Calculated properties

α-cristobalite SiO2(101) with 4.9 single silanols per nm², Ru atom (in C8H8O2Ru; bonded to 6 C, and to O of the surface) of the adsorbed product of the step Ru(chd)(CO)3 → Ru(chd)(CO)2* + CO (chd = 1,3-cyclohexadiene), coverage 0.61 per nm²
functional: r2SCAN+rVV10
remark: the product may have lower forms
Ru-C bond length (min): 1.86 Å
distance from Ru to its farthest bonded C neighbor: 2.25 Å
Ru(adsorbate)-O(surface) bond distance: 2.33 Å
height along the surface normal, measured from the adsorbate-free slab's topmost heavy atom: 1.6 Å

Mo(110)-(2×1) with 0.5 ML of O in threefold hollow sites, Ru atom (in C8H8O2Ru; bonded to 4 C, and to O and 3 Mo of the surface) of reacted tricarbonyl(1,3-cyclohexadiene)ruthenium (split into C8H8O2Ru (on Mo and O) and CO (on Mo)), coverage 0.89 per nm²
functional: r2SCAN+rVV10
remark: other products may be lower
Ru-C bond length (min): 1.84 Å
distance from Ru to its farthest bonded C neighbor: 2.24 Å
Ru(adsorbate)-O(surface) bond distance: 2.20 Å
min. Ru-Mo bond length (to surface): 2.65 Å
d_max(Ru–Mo) to the surface: 3.39 Å
height along the surface normal, measured from the adsorbate-free slab's topmost heavy atom: 1.3 Å

bare Ru(0001), Ru atom (in C10H9Ru; bonded to 10 C) of the adsorbed product of the step RuCp2 → C10H9Ru* + H* (RuCp2 dissociates at a C-H bond of a ring), coverage 0.99 per nm²
functional: r2SCAN+rVV10
remark: the product may have lower forms
Ru-C bond length (min): 2.16 Å
distance from Ru to its farthest bonded C neighbor: 2.20 Å
height along the surface normal, measured from the adsorbate-free slab's topmost heavy atom: 3.8 Å